According to r2SCAN+rVV10, ScAs(100) deposited on YCu5(10-10) has a work of separation of 1.76 J m-2, a minimum atom–atom distance between film and substrate of 2.74 angstrom and a ΔΦ (ScAs relative to YCu5) of 0.90 eV. At the r2SCAN+rVV10 level, ThN(100) deposited on B(10-11) (remark: this method failed a lab check: work of separation) shows a work of separation of 3.10 J m-2. At the r2SCAN+rVV10 level, SrY2O4(001) deposited on CdP2(010) shows a work of separation of 0.79 J m-2, a minimum atom–atom distance between film and substrate of 2.13 angstrom and an interface dipole potential of -0.18 eV. At the r2SCAN+rVV10 level, ZrSiSe(001) deposited on 1T'-MoTe2(001) shows a work of separation of 0.29 J m-2, a minimum atom–atom distance between film and substrate of 3.53 angstrom and a ΔΦ (ZrSiSe relative to MoTe2) of 0.20 eV. At the r2SCAN+rVV10 level, PdSi(011) deposited on BeSiN2(100) (remark: this method failed a lab check: work of separation) shows a work of separation of 2.18 J m-2. According to r2SCAN+rVV10, Ca(111) in contact with diamond-type C(111) (remark: this method failed its lab check) has a work of separation of 1.64 J m-2, a work of adhesion (limited to the metal's work of cohesion) of 1.12 J m-2 and a wetting angle of 0 degrees. According to r2SCAN+rVV10, WN(10-10) deposited on Cu2CdGeTe4(001) (remark: this method failed a lab check: work of separation) has a work of separation of 0.58 J m-2. According to r2SCAN+rVV10, GeS(100) deposited on Y2Si2O7(010) has a work of separation of 0.86 J m-2, a minimum atom–atom distance between film and substrate of 1.90 angstrom and an interface dipole potential of 1.92 eV.